First-principles data

At the DFT (PBE) level, Fe2S3 in R-3c (-1.5% uniaxial strain along [0001]) (remark: doubtful) shows a DOS near E<sub>F</sub> (about ±0.2 eV) of 0.417 states/eV per atom.
According to optB88-vdW, Hf<sub>3</sub>VCN<sub>3</sub> in Amm2 (no spin) has a DOS near E<sub>F</sub> (about ±0.4 eV) of 0.407 states/eV per atom.